Simulation summary

1. Zn at the Σ3 (112)[1-10] symmetric tilt grain boundary in fcc Cu, most stable site, one solute atom per 0.63 nm²: r2SCAN r_min(Zn–Cu) measured from the solute 2.53 Å, net Bader charge of the Zn solute 0.26 e, Voronoi atomic volume of segregated Zn 12.3 Å^3